{"formula": "CdSb", "sg": "Pbca", "case": "(010) slab, 12.4 Å film", "xc": "r²SCAN", "ionization potential (IP) [eV]": 4.62}
{"formula": "TiHfN", "sg": "Cmmm", "case": "(010) slab, 3.7 Å film", "xc": "r2SCAN+rVV10", "remark": "doubtful: it includes the strain energy of another functional's geometry", "specific surface energy [J/m^2]": 2.95}